First-principles data

YNi₄Cu₈ (I4/mmm)
functional: r2SCAN
formation energy: -0.1 eV/atom